Simulation summary

crystal & space group & method & softest optical mode frequency at q = 0 (negative if unstable) [cm⁻¹] & mean high-frequency relative permittivity & average κL at room temperature [W/(m·K)] & 300 K lattice thermal conductivity (LTC) transverse to the c axis [W/(m·K)] & phonon thermal conductivity along the c-axis at room temperature [W/(m·K)] & Tr(κL)/3 at room temperature with zero isotopic mass variance [W/(m·K)] \\
\hline
ordered Ge₀.₅Si₀.₅C & P4̄m2 & PBEsol & 282.2 & 7.577 & 221.3 & 240.3 & 183.4 & 340.6 \\